Simulation summary

At the rev-vdW-DF2 level, scission of surface-bound CC(C)O into surface-bound CCO and a carbon adatom on Mo(321) shows a d(C–C) at the saddle point for the bond being cleaved of 2.15 Å, a rigid-slab imaginary frequency at the first-order saddle point, given as a positive number of 232 cm^-1, a net QTAIM charge on the adsorbate in the transition state of -2.52 e and a zero-point energy correction to the forward activation energy of -0.08 eV. According to rev-vdW-DF2, scission of surface-bound CCHCHCCHC into surface-bound CHCCHCHC and a carbon adatom on Ru(10-11) (remark: the barrier may be too low, as DFT didn't follow the whole path) has a d(C–C) at the saddle point for the bond being cleaved of 1.96 Å, a rigid-slab imaginary frequency at the first-order saddle point, given as a positive number of 220 cm^-1, a net QTAIM charge on the adsorbate in the transition state of -1.57 e and a zero-point energy correction to the forward activation energy of -0.07 eV.